Simulation summary

ZrSiBi [I4/mmm] was studied in r²SCAN+rVV10, where its volume per atom equals 21.4 Å³ per atom.

CuMgP [P-62m] was studied in DFT (PBEsol), where its volume per atom equals 14.4 Å³ per atom.